compound  space group  system  method  remark  result
LaTeCl  P63mc  -  PBE0@PBE  -  calculated band gap 4.09 eV
TiLaO2S  P4/mmm  -  vdW-DF-C09  doubtful: it includes the strain energy of another functional's geometry  E_f -2.86 eV atom⁻¹
Sn4Ir3Pt  R3  -  PET-OMat-S (machine-learned potential)  -  Hill shear modulus 37.19 GPa; Hill Young's modulus EH 102.5 GPa; elastic constant C11 218.3 GPa; elastic constant C12 115.5 GPa; elastic constant C13 114.7 GPa; elastic constant C33 158.0 GPa
BiCuNa2  Fm-3m  pressure: 8 GPa  PBEsol  -  a-axis lattice constant 6.737 Å; density 6.920 g/cm^3; average nearest-neighbor distance 2.917 Å; average nearest-neighbor distance at the 8-coordinate Na site 2.917 Å